[r2SCAN+rVV10 on rev-vdW-DF2 geometries] HfO₂(001) (monoclinic, clean surface), ordered monolayer of the phosphonic acid C2H7O3P (R-PO(OH)2 → RPO3H* + H*, R = ethyl, H* on a surface anion) (remark: this kind of calculation missed its lab check; at one density or more, protons moved, so the layer isn't quite the equation's product; at one density or more, includes a rearrangement of the surface): coverage Γ with the lowest energy per adsorbed molecule (2.53 or 3.79) = 2.53 molecules/nm²
[rev-vdW-DF2] adsorbate-free Cu(111) surface, ordered monolayer of the phosphonic acid C4H11O3P (R-PO(OH)2 → RPO3* + H2, R = butyl) (remark: this kind of calculation missed its lab check; at one density or more, includes a rearrangement of the surface; at one density or more, without spin, though the layer may be magnetic): surface coverage that minimizes the energy per molecule (out of 3.64, 4.55 and 5.21) = 4.55 molecules/nm²